First-principles data

When Mg5Pt4Ag [P4/mmm, no. 123] is calculated with r2SCAN, the spectral extent of optical hyperbolicity is 0.00 eV and the mean imaginary part of the interband dielectric function from 800 to 2500 nm is 30.